Calculations on the breaking of the Si-Ge bond in a cluster model of SiGe, SiH$_2$(GeH$_3$)-GeH$_3$, on reaction with OH⁻ in the aqueous phase (2 added explicit waters, c(etchant) = 1 mol/L, along the associative path) with r2SCAN-D4/SMD//B3LYP-D4 (remark: this method missed its lab check) yield a ΔG of the product complex vs. separated reactants (25 °C) of -59.2 kJ mol⁻¹.
Calculations on Si-Si bond cleavage in Si(SiH$_3$)(OH)$_2$-SiH$_3$ (a cluster model of silicon) by OH⁻ in aqueous solution (no further explicit waters, etchant at 1 mol/L, associative path) with PBE0-D3(BJ)/SMD//B3LYP-D4 (remark: this method missed its lab check; with so few waters the separated reactants lie too high, so the etchant seems too reactive) yield a ΔG of the product complex vs. separated reactants (25 °C) of -138.3 kJ mol⁻¹.